Computed values

Q: What does r2SCAN+rVV10 give for BaSc2Bi2S [P4/mmm]?
A: The shear elastic modulus is 27.9 GPa, the tensile modulus is 70.7 GPa, the Poisson's coefficient ν is 0.27, the density is 6.50 g/cm^3, the incompressibility K is 46.4 GPa and the universal elastic anisotropy (A_U) is 1.6.

Q: What does r2SCAN+rVV10 shifted to the HSE06 gap give for C9H13Cl2NO2 [P2_1]?
A: The refractive index at 589 nm nearly normal to the ab plane is 1.67, the refractive index along the b axis at 589 nm is 1.69 and the refractive index at 589 nm in a direction 5° from the a axis is 1.71.

Task: estimate the r2SCAN meta-GGA result for La5CuGa4 [P4/mmm].
Answer: free-carrier plasma frequency 3.16 eV, RMS Fermi velocity 3.62 ×10⁵ m/s, electrical resistivity times electron MFP 22.4 ×10⁻¹⁶ Ω m², ω_p,min 2.71 eV, maximum plasma frequency 3.37 eV and resistivity × MFP along the best axis 19.5 ×10⁻¹⁶ Ω m²

Q: What does r2SCAN meta-GGA give for Zr6RuSi2 [P-62m]?
A: The formation enthalpy is -0.60 eV per atom.

Task: estimate the HSE06 hybrid DFT result for CuTe2I [P2_1/c].
Answer: calculated bandgap energy 1.46 eV
Experiment gives it an optical gap of 1.2 eV (single crystal, 298 K, spectral reflectance).

Q: What does r2SCAN meta-GGA give for Y2Pt4AgAl3 [P-4m2]?
A: The spectral extent of optical hyperbolicity is 0.00 eV and the mean ε2 over 800–2500 nm (interband only, no Drude term) is 44.

Q: What does r2SCAN+rVV10 give for Cs3In2Cl6 [I4/mmm]?
A: The minimum In–Cl interatomic distance is 2.69 Å and the minimum Cs–Cl interatomic distance is 3.38 Å.

Task: estimate the r2SCAN+U result for FeAmO3 [Pnma].
Answer: formation enthalpy -2.54 eV per atom

Task: estimate the r2SCAN meta-GGA result for Prussian blue analogue CsMnCr(CN)6.
Answer: 300 K effective density of valence-band states N_V 1.7e+21 cm⁻³, valence-band separation E_v1 − E_v2 within the VBM spin channel 0.00 eV and E_VBM − E_VBM(opposite spin) 1.72 eV

Q: What does r2SCAN meta-GGA give for La5Pd2Au2 [Cmce]?
A: The formation enthalpy is -0.73 eV per atom.

Task: estimate the r2SCAN with spin–orbit coupling result for C11H13BrO3 [C2].
Answer: spin splitting of the valence band 0.00 meV and energy separation of the spin-split conduction bands 0.00 meV

Q: What does r2SCAN meta-GGA give for Ba2Zn3In4Sn [P-4m2]?
A: The per-atom electron population of the occupied In(5p) states is 2.8, the mean energy of the filled indium 5p states measured from the Fermi level is -2.42 eV, the per-atom electron population of the occupied Sn(5s) states is 1.4, the mean energy of the filled tin 5s states measured from the Fermi level is -7.51 eV, the per-atom electron population of the occupied Sn(5p) states is 3.0 and the mean energy of the filled tin 5p states measured from the Fermi level is -3.05 eV.

Task: estimate the r2SCAN with spin–orbit coupling result for NaAgCl4 [P2_1/c].
Answer: spin splitting of the valence band 0.00 meV, valence-band spin-splitting constant 0.00 eV Å, energy separation of the spin-split conduction bands 0.00 meV and spin-splitting strength α in the conduction band 0.00 eV Å

Task: estimate the r2SCAN+U result for BaCaCo2Fe2O7 [P1].
Answer: calculated bandgap energy 1.51 eV

Q: What does r2SCAN meta-GGA give for La3Cu2Al7 [R-3m] (remark: metallic, and in good metals electrons carry most of the heat)?
A: The bulk-to-shear modulus ratio is 1.48, the v_l is 5.52 km s⁻¹, the transverse elastic wave velocity v_t is 3.29 km s⁻¹, the mean acoustic wave velocity is 3.65 km s⁻¹, the θ_D is 400 K and the glass limit of κ_lat is 0.91 W m⁻¹ K⁻¹.

Task: estimate the r2SCAN meta-GGA result for CaCu [Cmcm].
Answer: average QTAIM charge of Ca 1.30 e and average QTAIM charge of Cu -1.30 e